Simulation summary

Task: estimate the rev-vdW-DF2//r2SCAN+rVV10 result for the etch reaction AlF3(s) + 2 Htfac(g) → AlF(tfac)2(g) + 2 HF(g) (tfac = trifluoroacetylacetonate) of bulk AlF₃ crystal (R-3c) (remark: only r2SCAN+rVV10 has a lab check's verdict).
Answer: overall reaction energy per atom removed 2.01 eV

Task: estimate the r2SCAN+rVV10 result for the reaction Ga* + 3 F* + 2 C2H6(g) → GaF(C2H5)2(g) + 2 HF(g) at the added Ga atom (originally bonded to 6 F) on GaF₃(011̄2) plus one GaF₃ unit (A = 2.01 nm² per surface cell) (remark: this method missed its lab check on which materials etch).
Answer: overall reaction energy per atom removed 4.75 eV